First-principles data

Calculations on an In atom (bonded to 4 O; to 5 O without the defect; 2.51 Å from the defect) at an O vacancy holding two H (charge +2; as one H on metal and a hydroxyl; the missing O was bonded to 3 In and 1 Ga; nearest metals Ga at 1.8 Å, In at 2.2 Å, In at 2.5 Å, In at 2.8 Å and In at 3.6 Å) in amorphous In-Ga-Zn oxide (In:Ga:Zn = 10:1:1) with LAK on r2SCAN geometries (remark: such values missed their lab check, which had only other elements; a learned potential made the glass; includes a lasting rearrangement of the glass) yield a quadrupole coupling C_Q of ¹¹⁵In of 248 MHz.

Calculations on Sc adatom on free-standing monolayer 2H-MoSe2 with rev-vdW-DF2 (remark: the same atoms are lower as another defect; not checked against measurements) yield a formation energy when neutral (from hcp Sc) of 2.19 eV.

Calculations on the gas-phase insertion Al(CH3CH(CH3)O)(CH3)2 + SiHCl → Al(CH3CH(CH3)O)(SiHClCH3)(CH3) with ωB97M-V//ωB97X-D3(BJ) yield a reaction enthalpy at 298 K of -179.0 kJ/mol, a Gibbs energy of reaction at 100 °C and 1 bar of -107.7 kJ/mol, a Gibbs energy of reaction at 200 °C and 1 bar of -88.1 kJ/mol, a Gibbs energy of reaction at 300 °C and 1 bar of -68.6 kJ/mol and a Gibbs energy of reaction at 400 °C and 1 bar of -49.1 kJ/mol.

With r2SCAN+rVV10, we obtain for the band of the O-H stretch of OH bonded to Zr (the 3rd highest in wavenumber of 3 such; one mode per cell) at the reacting site before the step Zr-O-H* + HfCl4 → Zr-O-HfCl3* + HCl (earlier: ZrCl4 binds at O-H and loses Cl as HCl, then H2O replaces the grafted group's Cl with OH, releasing HCl (three times)) on α-cristobalite SiO2(101) with a single-silanol density of 4.9 nm⁻² (cell area 1.6 nm²) (remark: such values missed their lab check in r2SCAN+rVV10) a harmonic wavenumber of 3801 cm-1, an anharmonic wavenumber (Morse estimate) of 3617 cm-1 and a harmonic wavenumber with D in place of H of 2766 cm-1.

With HSE06-D3(BJ)//r2SCAN+rVV10, we obtain for the etch step H2O2(g) → H2O (near the surface, with no covalent bond to it) + O (on the site's neighbour Si and a further Si), with the surface's Si-Si parted (the first reaction of H2O2 near the C-Si back bond of (*Si)2(*SiH)CH; C in place of the reacting Si atom) on Si(100)-(2×1), with one H on each dimer atom (1.18 nm² cell) (remark: not checked against measurements) an adsorption energy before reaction (negative if bound) of -0.34 eV and a reaction energy (from the separated reactants to the product) of -5.47 eV.

With r²SCAN, we obtain for cleavage on the (110) plane of beryllium selenide (F-43m) (remark: this method missed its lab check; leaves out plastic flow and lattice trapping) a Griffith mode-I fracture toughness (lowest over the crack front's directions) of 0.389 MPa m^0.5 and a Griffith mode-I fracture toughness (highest over the crack front's directions) of 0.415 MPa m^0.5.

Calculations on the ligand-exchange equilibrium [WO2(OH)2(H2O)2] + C2H4O2 ⇌ [WO2(C2H3O2)(OH)(H2O)2] + H2O in water (ligand, in any protonation state: acetate) with ωB97M-V/C-PCM//B3LYP-D4 with no outer waters (remark: not checked against measurements, and ωB97M-V/SMD's mean absolute error on binding constants is 9.3 log units) yield a log10 of the equilibrium constant at 25 °C of -0.6.

Calculations on a pair made of a Si atom occupying an Al lattice site and a C atom occupying an Al lattice site in sapphire (aluminum oxide) (charge -1, spin 1/2, about C1 symmetry, nucleus: O with 3 Al at 1.76 to 1.84 Å, 2.29 Å from the atom with the most spin) with PBEsol on HSE06 geometries yield an isotropic ¹⁷O hyperfine coupling a of -71.0 MHz, an axial ¹⁷O hyperfine coupling b (A∥ = a + 2b) of -18.1 MHz, a quadrupole coupling eQVzz/h of ¹⁷O of 2.54 MHz and a net spin on the atom (in its Voronoi cell) of 0.111 electrons.

With r2SCAN+rVV10//rev-vdW-DF2, we obtain for the reaction Ti(CH3CH(CH3)O)4* → Ti(CH3CH(CH3)O)3(CH3C(CH3)O)* + H* on Si-terminated C54-TiSi2(111) precovered with 17.6 Ti per nm² (surface cell area 1.82 nm²) (remark: the same calculation in rev-vdW-DF2 missed its lab check on clean surfaces' barriers; may include the slab's own magnetism; an adsorbed state may be short-lived; the surface itself rearranges; only an estimate, as no saddle converged) an activation barrier from the adsorbed reactant of 0.49 eV.

Calculations on [Ru(C2H3O2)(H2O)5]⁺(aq) + C2H3O2⁻(aq) ⇌ [Ru(C2H3O2)2(H2O)4](aq) + H2O (ligand, in any protonation state: acetate) with DLPNO-CCSD(T)/CBS//B3LYP-D4 plus ωB97M-V/SMD solvation with no outer waters (remark: the same calculation in ωB97M-V/SMD missed its lab check; the method's mean absolute error on like measurements is 9.5 log units) yield a log10 of the binding constant at 25 °C of 8.4.

Calculations on gaseous Sn(MeCp)2⁺ (doublet, rearranged, cation of: bis(methylcyclopentadienyl)tin) with ωB97X-D3(BJ) yield a zero-point energy of 6.039 eV.

With r2SCAN+rVV10, we obtain for the etch step (*N)(*O)2Si(NH2) + HF(g) + HF(g) → (*O)2SiF(NH2) + *NH + HF(g) (HF breaking the Si-N back bond, with a second HF as the proton's relay) on amorphous Si2N2O with surface concentrations [NH2] = 1.7 nm⁻², [OH] = 3.4 nm⁻² and [NH] = 3.4 nm⁻² (cleavage of the 1.72 Å bond of the Si initially coordinated by O at 1.63 and 1.64 Å and N at 1.71 and 1.72 Å, cell area 1.18 nm²) (remark: not checked against measurements; one patch of a glass that a learned potential made; one site of one small amorphous model; the surface is metastable, as it has a lower form) a co-adsorption energy of both molecules before reaction (negative if bound) of -1.82 eV and a reaction energy (from the separated reactants to the separated products, at the best site found) of -0.67 eV.

Calculations on the 90 O atoms in non-crystalline In–Ga–Zn oxide with [In]:[Ga]:[Zn] = 2:1:3 (defect-free quenched configuration #3) with r²SCAN (remark: such values missed their lab check; a learned potential made the glass) yield a mean size of the quadrupole coupling C_Q of ¹⁷O (over all) of 3.13 MHz, a mean size of the quadrupole coupling C_Q of ¹⁷O (over the 32 bonded to 3 metals) of 4.44 MHz and a mean size of the quadrupole coupling C_Q of ¹⁷O (over the 57 bonded to 4 metals) of 2.42 MHz.

With HSE, we obtain for Mo on Hf's site in a stack of monoclinic HfO2(010) between Mo(110) electrodes (in m-HfO2, 10.4 Å from the outermost atomic plane of the electrode at interface 1, coordinated by 7 O, 9.4×10¹³ cm⁻²) (remark: one site in one model; a hybrid's energy for a metal is a doubtful reference; not checked against measurements) a formation energy at the electrode's Fermi level (against bcc Mo and hcp Hf) of 5.55 eV.

Calculations on an ordered alloy with N on 1 of 8 P sites in indium phosphide (F-43m) (In8P7N (F-43m), uncharged cell, stretched in the [111] direction with all other strains free to relax) with r²SCAN yield a distance between the In-N neighbours that the load stretches most (at 0% tensile strain) of 2.284 Å, a distance between the In-N neighbours that the load stretches most (at 1% tensile strain) of 2.300 Å, a distance between the In-N neighbours that the load stretches most (at 2.5% tensile strain) of 2.320 Å, a distance between the In-N neighbours that the load stretches most (at 5% tensile strain) of 2.356 Å, a distance between the In-N neighbours that the load stretches most (at 7.5% tensile strain) of 2.430 Å and a distance between the In-N neighbours that the load stretches most (at 8.8% tensile strain) of 2.504 Å.

Calculations on a pair made of a native O interstitial and a Ge atom occupying a La lattice site in A-type lanthana (charge +2, spin 1/2, about C1 symmetry, nucleus: La with 7 O at 2.34 to 2.81 Å, 4.78 Å from the atom with the most spin) with HSE (remark: the isotropic part lacks core polarization) yield an isotropic ¹³⁹La hyperfine coupling a of 6.92 MHz and an axial ¹³⁹La hyperfine coupling b (A∥ = a + 2b) of 1.38 MHz.

With r2SCAN on r2SCAN+rVV10 geometries, we obtain for an O atom (bonded to H and C, and to 2 Cu of the surface) of intact adsorbed iPrOH on bare Cu(100) surface (at a coverage of 0.99/nm²) a Bader charge of O (ground state) of -1.20 e, a Bader charge of O (with the core hole, counting its charge) of -0.86 e and an adsorbate's gain of Bader electrons with the core hole (which overstates the charge transfer) of 0.45.

Calculations on an O atom (bonded to 4 In; 3.19 Å from the defect) at an O vacancy holding one H (charge +1; as H on metal; the missing O was bonded to 4 In; nearest metals In at 2.3 Å, In at 2.4 Å, In at 2.5 Å, In at 2.5 Å and In at 3.0 Å) in amorphous In2O3 with r²SCAN (remark: not checked against measurements; a learned potential made the glass; without the cell's charged background, about 0.2 eV higher per unit of positive charge; with the core hole its sign may differ) yield an initial-state O 1s binding-energy shift (relative to its element's mean in the defect-free film) of -0.12 eV and an initial-state O 1s binding-energy shift (relative to the same atom without the defect) of -0.02 eV.

Calculations on MoF5 + CH3CH(CH3)OH → Mo(CH3CH(CH3)O)F4 + HF (protonolysis, gas phase) with ωB97M-V//ωB97X-D3(BJ) (remark: this method missed its lab check on transition metals' reaction enthalpies) yield a reaction enthalpy at 298 K of -34.5 kJ/mol, a Gibbs energy of reaction at 100 °C and 1 bar of -21.0 kJ/mol, a Gibbs energy of reaction at 200 °C and 1 bar of -17.2 kJ/mol, a Gibbs energy of reaction at 300 °C and 1 bar of -13.5 kJ/mol and a Gibbs energy of reaction at 400 °C and 1 bar of -9.9 kJ/mol.

Calculations on an extra Zn atom in amorphous SnO2 (charge +2, Fermi level at mid-gap, mean over cells' lowest sites) with DD-PBE0 on r2SCAN geometries (remark: not checked against measurements; a learned potential made the glass) yield a solution energy (against a free Zn atom) of -5.53 eV.

Calculations on a pair made of the Li interstitial and a N atom occupying an O lattice site in B4 zinc oxide (charge +1, spin 1/2, about Cs symmetry, nucleus: N with 4 Zn at 1.96 to 2.18 Å, part of the defect and with the most spin) with HSE yield a principal ¹⁴N hyperfine value (smallest in size) of -11.6 MHz, a principal ¹⁴N hyperfine value (middle in size) of -11.6 MHz, a principal ¹⁴N hyperfine value (largest in size) of 88.3 MHz and a core-polarization part of the isotropic ¹⁴N hyperfine coupling of -33.9 MHz.

Calculations on layered hexagonal (held flat) AlN with Ga on 12.5% of the cation sites and Gd on 12.5% of the cation sites (stress-free, one quasi-random Al36Ga6Gd6N48 cell) with r2SCAN+rVV10 yield a volume per cation site of 21.75 Å³ and a c/a ratio of 1.290.

With r²SCAN, we obtain for an O atom (bonded to 3 In and 1 Zn; 3.81 Å from the defect) at an O vacancy holding one H (charge -1; as H on metal; the missing O was bonded to 2 In and 1 Ga; nearest metals Ga at 1.6 Å, In at 1.7 Å, In at 2.4 Å, Zn at 3.3 Å and Zn at 3.7 Å) in non-crystalline In–Ga–Zn oxide with [In]:[Ga]:[Zn] = 5:1:6 (remark: such values missed their lab check; a learned potential made the glass; it may ionize in a larger cell; metals trap two of the electrons, and in HSE06 such forms are almost never as stable as charge +1) a quadrupole coupling C_Q of ¹⁷O of 1.83 MHz and a field-gradient asymmetry η of 0.32.

Calculations on the reaction CH3* → CH2* + H* (decomposition of an adsorbed fragment; the group's H moves to a surface Al atom that is two bonds from its site, and its C atom bonds to a surface As atom that is bonded to its site) at two bonded surface atoms (Al-CH3 and As-H) on AlAs(110), otherwise clean (1.36 nm² supercell) with rev-vdW-DF2//r2SCAN+rVV10 (remark: r2SCAN+rVV10 missed its lab check on barriers) yield an activation barrier of 2.85 eV and a reverse barrier of 1.63 eV.

Calculations on the second intermediate in the aqueous cleavage of the Si-C bond of SiF3-CH2F (a cluster model of a low-k film, as made or after a plasma) by F⁻ (3 further explicit waters, etchant at 1 mol/L, associative path; at this point: adduct) with ωB97M-V/SMD//B3LYP-D4 yield a Si-C Wiberg bond order (bond to the leaving group) of 0.67, an intrinsic atomic orbital charge on the central Si of 1.89 e, an intrinsic atomic orbital charge on the leaving C of -0.38 e and a Si-O Wiberg bond order (new bond) of 0.36.

Calculations on B on Si's site next to C on Si's site in 3C-SiC (F-43m) (3C polytype, charge 0, spin 1/2, about Cs symmetry, nucleus: C with 4 Si at 1.88 to 1.89 Å, 2.94 Å from the atom with the most spin, mean of 2 alike) with r2SCAN on HSE06 geometries yield a net spin on the atom (in its Voronoi cell) of 0.038 electrons.

Calculations on a Ta adatom on bare TaC(100) with rev-vdW-DF2 (remark: the same calculation in r2SCAN+rVV10 missed its lab check on barriers) yield a hopping diffusion barrier in the easiest direction of 0.307 eV.

With HSE, we obtain for a W atom occupying a Hf lattice site in polar orthorhombic hafnia (Pca2_1) (charge -1, spin 3/2, about C1 symmetry, nucleus: Hf with 7 O at 2.04 to 2.23 Å, 3.41 Å from the atom with the most spin) (remark: hardly checked against measurements for such a metal; the electron may be partly the host's own; the isotropic part lacks core polarization) a principal ¹⁷⁷Hf hyperfine value (smallest in size) of 3.82 MHz, a principal ¹⁷⁷Hf hyperfine value (middle in size) of 4.08 MHz and a principal ¹⁷⁷Hf hyperfine value (largest in size) of 4.52 MHz.

Calculations on a single O2 molecule in an interstitial position in amorphous 2:1 Ga-Zn oxide with HISS (remark: a learned potential made the glass; not checked against measurements; it may sooner change its charge at most sites; a lower hop is often missed; one hop doesn't show how mobile it is) yield a standard deviation over sites beside voids of the lowest single-hop barrier (charge 0, O2 moves to another place) of 1.14 eV.

Calculations on the step in which adsorbed cyclo[C(CH3)CH2CH2CH2CH] gives up H to the Al-terminated ZrAl3(110) surface of the D0_23 phase, leaving cyclo[C(CH3)CH2CH2CHCH]* with optB88-vdW//rev-vdW-DF2 (remark: not checked against measurements) yield a reaction energy (each species adsorbed separately) of 0.12 eV.

Calculations on the reaction Mo(C6H6)2(g) + 6 CH3CH2OH(g) → Mo(s) + 6 CH3CHO(g) + 6 C2H4(g) with r2SCAN+rVV10//rev-vdW-DF2 (remark: this method missed its lab check, putting depositions too far uphill) yield a reaction free energy with each gas at 1 bar (300 °C) of -0.22 eV.

With r²SCAN, we obtain for an O atom (bonded to 2 In and 1 Zn; to 2 In and 2 Zn without the defect; 2.43 Å from the defect) at an O vacancy holding two H (charge 0; as two H on metals; the missing O was bonded to 2 In and 2 Zn; nearest metals Zn at 1.9 Å, In at 2.2 Å, In at 2.5 Å, Zn at 2.7 Å and Zn at 3.6 Å) in amorphous InZnO_x (In/Zn = 1/5) (remark: such values missed their lab check; a learned potential made the glass) a quadrupole coupling C_Q of ¹⁷O of 4.54 MHz and a field-gradient asymmetry η of 0.10.